Computed values

crystal & space group & theory & result \\
\hline
K8Pb & R-3 & DFT (PBEsol) & logarithmic mean energy of the phonons that couple 3.4 meV; product of λ and the phonons' mean square energy 7 meV² \\
full-Heusler LiRhGa$_2$ & - & DFT (PBEsol) & logarithmic mean energy of the phonons that couple 10.8 meV; London penetration depth without defects 35 nm; coherence length without defects 195 nm; spread of the superconducting gap over the Fermi surface 48 %; product of λ and the phonons' mean square energy 170 meV² \\
hexagonal LaRh$_3$B$_2$ & P6/mmm, hexagonal & DFT (PBEsol) & logarithmic mean energy of the phonons that couple 15.8 meV; London penetration depth without defects 51 nm; coherence length without defects 79 nm; spread of the superconducting gap over the Fermi surface 79 %; product of λ and the phonons' mean square energy 526 meV² \\
Ti3N & P6322 & DFT (PBEsol) & logarithmic mean energy of the phonons that couple 23.4 meV; product of λ and the phonons' mean square energy 218 meV² \\
trigonal Ca$_2$PaSi$_6$ & P-3m1, trigonal & DFT (PBEsol) & logarithmic mean energy of the phonons that couple 17.9 meV; product of λ and the phonons' mean square energy 224 meV² \\
cubic Ni$_2$ZrAl & Fm-3m, cubic & DFT (PBEsol) & logarithmic mean energy of the phonons that couple 9.6 meV; London penetration depth without defects 61 nm; coherence length without defects 47 nm; spread of the superconducting gap over the Fermi surface 42 %; product of λ and the phonons' mean square energy 153 meV² \\
rock-salt tin arsenide & - & DFT (PBEsol) & logarithmic mean energy of the phonons that couple 13.8 meV; London penetration depth without defects 27 nm; coherence length without defects 1931 nm; product of λ and the phonons' mean square energy 104 meV² \\
CsCl-type NdMg & - & DFT (PBEsol) & logarithmic mean energy of the phonons that couple 10.5 meV; London penetration depth without defects 67 nm; coherence length without defects 788 nm; product of λ and the phonons' mean square energy 91 meV² \\
cubic LiZr$_2$Tc & Fm-3m, cubic & DFT (PBEsol) & logarithmic mean energy of the phonons that couple 14.7 meV; London penetration depth without defects 45 nm; coherence length without defects 142 nm; spread of the superconducting gap over the Fermi surface 23 %; product of λ and the phonons' mean square energy 231 meV² \\
hexagonal SrRh$_3$Ga$_2$ & P6/mmm, hexagonal & DFT (PBEsol) & logarithmic mean energy of the phonons that couple 10.4 meV; London penetration depth without defects 49 nm; coherence length without defects 188 nm; spread of the superconducting gap over the Fermi surface 164 %; product of λ and the phonons' mean square energy 106 meV² \\
cubic BaSrNb$_2$O$_6$ & Fm-3m, cubic & DFT (PBEsol) & logarithmic mean energy of the phonons that couple 32.0 meV; product of λ and the phonons' mean square energy 454 meV² \\
cubic CaMg & Pm-3m, cubic & DFT (PBEsol) & logarithmic mean energy of the phonons that couple 14.7 meV; product of λ and the phonons' mean square energy 79 meV² \\
cubic NaCaAl$_4$ & F-43m, cubic & DFT (PBEsol) & logarithmic mean energy of the phonons that couple 21.5 meV; London penetration depth without defects 39 nm; coherence length without defects 133 nm; spread of the superconducting gap over the Fermi surface 12 %; product of λ and the phonons' mean square energy 360 meV² \\